Computed values

Calculations on the dissociation of adsorbed AlH2(N(CH3)3) into adsorbed AlH2 and adsorbed N(CH3)3 on Rh(111) with harmonic transition-state theory on optB88-vdW//rev-vdW-DF2 (remark: the same calculation in rev-vdW-DF2 missed its lab check on barriers) yield a log10 of the rate constant of the forward reaction in s⁻¹ at 200 °C of 2.6, a log10 of the rate constant of the forward reaction in s⁻¹ at 300 °C of 4.5 and a log10 of the rate constant of the forward reaction in s⁻¹ at 400 °C of 5.9.
Calculations on the gas-phase dissociative electron attachment e⁻ + AsH2(NEt2) → AsH2 + NEt2⁻ with PBE0-D3(BJ)//ωB97X-D3(BJ) (remark: not checked against measurements) yield an Eth (thermochemical, 0 K) of 1.53 eV.
Calculations on an O vacancy near the SiO2/Si0.5Ge0.5(001) interface, with Si0.5Ge0.5 strained to Si (2.1 Å into the amorphous SiO2 from interface 2, at a site bonded to 2 Si, Fermi level at the VBM of Si0.5Ge0.5, against O2 molecules) with HISS (remark: one site in one model; not checked against measurements) yield a ΔEf, charge state 0 of 6.51 eV.
Calculations on a parallel-stacked PtS2 (top)/HfS2 (bottom) bilayer in the AbC BcA configuration (sites lettered from the bottom, anions in capitals, strained to a common lattice) with r2SCAN+rVV10 (remark: not checked against measurements) yield a relative energy with respect to AbC AbC stacking of 19.08 meV per unit cell, an interlayer distance between facing atomic planes of 3.091 Å, an electrostatic potential step Δφ across the slab (vacuum above minus below) of -29.7 mV, an interlayer shear mode (SM) frequency for rigid layers of 13.1 cm^-1, a rigid-layer LBM frequency of 30.1 cm^-1 and an electron transfer between the layers (positive when the upper layer gains electrons) of 1.02 ×10¹² cm⁻².
With RPBE ΔSCF on r2SCAN+rVV10 geometries, we obtain for a surface Ru atom (bonded to H and 9 Ru, and to Si of the adsorbate; 1.2 Å below the adsorbate-free surface's top heavy atom; one of 2 alike) beside reacted SiH3 (split into SiH2 (on O and Ru) and H (on Ru)) on Ru(0001) with a quarter monolayer of atomic oxygen adsorbed at hcp hollows in a (2×2) arrangement (coverage 0.99 per nm²) (remark: its lab check passed, but had no case like this; other products may be lower) a Ru 3d5/2 core-electron binding energy (CEBE) from EF on a scale anchored to one measured line of 279.74 eV and a Ru 3d5/2 relative binding energy (substrate line set to zero) of -0.26 eV.
With r2SCAN+rVV10, we obtain for the reaction Si-H + NH3 → Si-NH2 + H2 of one molecule with one Si-H bond in hydrogenated amorphous silicon carbon nitride (SiCN:H) with 39 at.% H (model composition Si36N22C28H54) (at one 1.5 Å bond picked for a low transition state, with the attacked Si bonded to 2 H, 1 N and 1 C, and the leaving H to 1 Si, with the molecule beside it, before it reacts) (remark: the glass is a bond-switching model) a distance between the attacked Si and the leaving H of 1.49 Å, a Si–N_mol distance at the attacked Si of 3.65 Å, a d(N_molecule–H_transferred) of 1.02 Å and a H–H distance between the leaving and transferred atoms of 4.17 Å.
With PBEsol ΔSCF on r2SCAN geometries, we obtain for an O atom (bonded to 2 Hf at 1.99 to 2.00 Å and 1 Ti at 2.04 Å; 2.1 Å into the monoclinic HfO2(001) from the electrode's outer plane) in a stack of monoclinic HfO2(001) between TiN(111) electrodes (remark: atoms' shifts narrowly missed their lab check; one small model of the interface; the shift's zero is unsure by a few tenths of an eV) an O 1s core-level shift with respect to the mean binding energy 3–5.5 Å from the metal in m-HfO2(001) of -0.42 eV, an oxygen 1s chemical shift excluding final-state screening, referred to the average photoemission line in monoclinic-phase HfO2(001) between 3 and 5.5 Å from the metal of -0.15 eV and a core-hole screening contribution to the O 1s binding-energy shift, referenced to the mean line in monoclinic HfO2(001) between 3 and 5.5 Å from the metal of -0.27 eV.
Calculations on the surface dissociation step SiClN(CH3)2* + * → SiN(CH3)2* + Cl* on Ni/Si-terminated NiSi(111) with optB88-vdW//rev-vdW-DF2 (remark: not checked against measurements; the surface itself rearranges) yield an energy change of the surface reaction, each species adsorbed on its own of -0.23 eV.
Calculations on solid-state Ta2Cl10 (molecular crystal, space group C2/m, 3 formula units per primitive cell) with rev-vdW-DF2 yield a density ρ of 3.752 g/cm^3, a unique-axis length of 17.806 Å and a Γ-point frequency of the lowest optical branch of 24 cm^-1.
With G0W0@r2SCAN + r2SCAN relaxation energies, we obtain for interstitial Ni in MgO (Fm-3m, no. 225) (remark: a lower state may be missing; less sure for a partly filled d or f shell; the host's gap may be too narrow; not converged with the cell's size; not checked against measurements) an E(+1/0) - E_VBM of 5.09 eV.
Calculations on P42/nmc tetragonal ZrO2, Mg on 9.38% of cation sites, compensating O vacancies on 4.69% of O sites (stress-free, one quasi-random Zr29Mg3O61 cell) with r2SCAN+rVV10 (remark: this method missed its lab check; a more distorted form of the stress-free polar phase is lower) yield an energy relative to the polar o-phase (Pca2_1) of -42.8 meV per formula unit.
With HSE, we obtain for a complex of B incorporated on the Si sublattice and B incorporated on the Si sublattice in β-Si3N4 (charge -1, spin 1/2, about Cs symmetry, nucleus: N with 3 Si at 1.72 to 1.73 Å, 2.83 Å from the atom with the most spin, mean of 2 alike) a p-projected spin magnetization within the atom's PAW sphere of 0.038 electrons.